Q: What does r2SCAN+rVV10 give for the SiHCl3/amorphous InGaZnO4 adsorption system with a bare substrate (coverage 0.86 per nm², intact) (remark: partly dissociated, with a bond stretched by over 18%; one small patch, and a learned potential made the glass; at best metastable, as a reacted form is lower in r2SCAN+rVV10)?
A: The min. d(Cl–Ga), adsorbate Cl to surface Ga is 2.64 Å, the min. d(Si–O), adsorbate Si to surface O is 1.65 Å, the min. d(H–Zn), adsorbate H to surface Zn is 1.62 Å, the largest change in silicon-hydrogen bond length on adsorption is 0.294 Å and the largest change in silicon-chlorine bond length on adsorption is 0.177 Å.